{"compound": "tetragonal PrNdCu₂O₂S₂", "space_group": "No. 99", "method": "r²SCAN", "in-plane electron effective mass m*ab [m0]": 0.36, "electron effective mass me* along the c direction [m0]": 0.58}
{"compound": "TlBiVI6", "space_group": "P312", "method": "r2SCAN+U+rVV10", "in-plane electron effective mass m*ab [m0]": 0.98, "electron effective mass me* along the c direction [m0]": 0.63}
{"compound": "tetragonal xenon difluoride (XeF₂)", "space_group": "No. 139", "method": "r2SCAN+rVV10", "in-plane electron effective mass m*ab [m0]": 1.5, "electron effective mass me* along the c direction [m0]": 2.0}
{"compound": "monoclinic C₁₂H₁₁ClO", "space_group": "No. 9", "method": "r2SCAN+rVV10", "electron eff. mass (13° off the (100) normal) [m0]": 1.4, "electron effective mass me* at 13° from c [m0]": 2.8, "electron m* (∥ b) [m0]": 7.7}
{"compound": "LiAg2US4", "space_group": "P2/m", "method": "r²SCAN", "effective mass of electrons at an angle of 17° to the crystallographic a axis [m0]": 2.9, "me* (17° from c*) [m0]": 4.8, "electron m* (∥ b) [m0]": 11}
{"compound": "Sc3Al3C2O5", "space_group": "P63/mmc", "method": "r²SCAN", "in-plane electron effective mass m*ab [m0]": 0.39, "electron effective mass me* along the c direction [m0]": 5.8}
{"compound": "BaAu2F8", "space_group": "I422", "method": "r²SCAN", "in-plane electron effective mass m*ab [m0]": 9.3, "electron effective mass me* along the c direction [m0]": 3.4}
{"compound": "rhombohedral RbLi₆BiO₆", "space_group": "No. 166", "method": "r²SCAN", "in-plane electron effective mass m*ab [m0]": 0.50, "electron effective mass me* along the c direction [m0]": 0.65}